{"formula": "PdCo2Si6", "sg": "P-3m1", "case": "(10-11) facet, t_film = 6.2 Å", "xc": "LDA", "work function [eV]": 5.20}
{"formula": "β-MoSi2", "sg": "P6222", "case": "(0001) facet, t_film = 8.8 Å", "xc": "LDA", "work function [eV]": 4.47, "experiment": "MoSi2 (I4/mmm): work function = 4.73 eV"}
{"formula": "B20 PtAl", "sg": "P213", "case": "(110) surface, 3.4 Å film", "xc": "GGA-PBEsol", "work function [eV]": 4.59}
{"formula": "Sc4AlInN6", "sg": "C2/m", "case": "(010) facet, t_film = 4.7 Å", "xc": "GGA-PBEsol", "work function [eV]": 3.27}
{"formula": "NaCl-type SnSe", "case": "(110) facet, t_film = 14.7 Å", "xc": "GGA-PBEsol", "work function [eV]": 4.15, "experiment": "SnSe (Pnma): work function = 3.9 eV"}
{"formula": "β-LiPb", "case": "(110) facet, t_film = 7.6 Å", "xc": "GGA-PBEsol", "work function [eV]": 3.97}
{"formula": "MoGe2", "sg": "Pnma", "case": "(001) facet, t_film = 8.5 Å", "xc": "rev-vdW-DF2", "work function [eV]": 4.17}
{"formula": "Mn3Pt", "sg": "P63/mmc", "case": "(0001) facet, t_film = 8.0 Å", "xc": "GGA-PBEsol", "remark": "doubtful", "work function [eV]": 5.35}
{"formula": "TiMo", "sg": "Cmmm", "case": "(010) facet, t_film = 13.9 Å", "xc": "MS2", "work function [eV]": 4.75}
{"formula": "CoCuSi4", "sg": "R-3m", "case": "(11-20) facet, t_film = 7.7 Å", "xc": "GGA-PBE", "work function [eV]": 4.57}
{"formula": "AuCuSn2", "sg": "Pnnm", "case": "(001) facet, t_film = 4.4 Å", "xc": "GGA-PBE", "work function [eV]": 4.30}
{"formula": "ordered Ge0.5Sn0.5C", "sg": "R3m", "case": "(11-20) facet, t_film = 3.4 Å", "xc": "GGA-PBE", "work function [eV]": 4.12}
{"formula": "HfTi2", "sg": "P-6m2", "case": "(11-20) surface, 4.7 Å film", "xc": "PW91", "work function [eV]": 3.16}
{"formula": "CsCl-type LiHg", "sg": "Pm-3m", "case": "(110) surface, 4.6 Å film", "xc": "WC", "work function [eV]": 3.38}
{"formula": "SiC", "sg": "P63/mmc", "case": "(10-10) facet, t_film = 7.5 Å", "xc": "GGA-PBE", "work function [eV]": 6.02, "experiment": "SiC (phase not stated): work function = 3.5 eV (effective Richardson value, thermionic emission)"}
{"formula": "Fe", "case": "(110) slab, approximately 10 Å thick, with Co on the outermost Fe sites", "xc": "GGA-PBEsol", "work function [eV]": 4.86}
{"formula": "MnP-type PdSi", "case": "(100) facet, t_film = 5.5 Å", "xc": "r²SCAN", "work function [eV]": 5.03}
{"formula": "Ni2GeSi", "case": "(100) film, about 9 Å thick", "xc": "LDA", "work function [eV]": 4.85}
{"formula": "CuO", "sg": "P42/mmc", "case": "(101) facet, t_film = 5.0 Å", "xc": "BLYP+U", "work function [eV]": 5.76, "experiment": "CuO (C2/c): work function = 5.34 eV (photoelectric threshold of semiconductor, surface possibly not fully clean)"}
{"formula": "LaIrSi3", "sg": "I4mm", "case": "(100) facet, t_film = 8.6 Å", "xc": "r²SCAN", "work function [eV]": 4.08}
{"formula": "ZrCuSi2", "sg": "P4/nmm", "case": "(100) surface, 5.5 Å film", "xc": "RPBE", "work function [eV]": 4.10}
{"formula": "Nb2CN", "sg": "C2/m", "case": "(100) surface, 13.4 Å film", "xc": "RPBE", "work function [eV]": 3.12}
{"formula": "IrCo2Ni", "case": "(100) slab, thickness ≈ 10 Å, indexed as {100} in the underlying tetragonal cell, Al substituted for the outermost Co", "xc": "RPBE", "work function [eV]": 4.22}
{"formula": "ScGe2SbSe5", "case": "substitutional Sn on the Sb site in a sheet, 1 out of 4", "xc": "r²SCAN", "remark": "doubtful", "work function [eV]": 6.55}